DFT results

compound  symmetry  case  functional  result
Sc4CON2  I4/mmm  (100) facet, terminated by Sc4CON2 over Sc4CON2  DFT-r2SCAN  work function 3.29 eV
Sr7Hf(BO3)6  R-3  (11-20) facet, terminated by O over half a layer of Sr and Sr  DFT-r2SCAN  surface energy σ 0.90 J m⁻²
Ni3B  Pnma  (001) facet, terminated by B over Ni  DFT-r2SCAN  vertical relaxation of surface boron (negative towards the centre of the slab) -0.35 Å
Ti7TaC8  Fm-3m  neutral vacant Ti site (VTi), 24d site (0, 0.25, 0.25), Ti-rich conditions  DFT-r2SCAN  ΔEf without atomic relaxation 9.13 eV; ΔM_net 0.0 Bohr magnetons